Computed values

- Mn2FeGe3 (Cmmm, orthorhombic): r2SCAN meta-GGA net magnetic moment 1.02 μB/atom
- Y8C2BiPb3 (Amm2, orthorhombic): PET-OMat-S (machine-learned potential) formation energy -0.64 eV/atom
- CdZn5S6 (R3, rhombohedral), [11-20] axis strained by +4.5%, remaining dimensions unchanged: HSE06 hybrid DFT theoretical smallest direct gap 2.847 eV, energy relative to the unstrained cell 13.46 meV/atom, uniaxial stress, positive in tension 4.766 GPa
- HfPd2In (P4/mmm): SCAN formation energy -0.61 eV/atom